* BiIn₂SbSe₄ (No. 10): PET-OMAD-S (machine-learned potential) lowest zone-centre optic mode frequency (negative when imaginary) 40.96 cm⁻¹
* CdInIr₂ (No. 123): HSE lowest zone-centre optic mode frequency (negative when imaginary) 108.7 cm⁻¹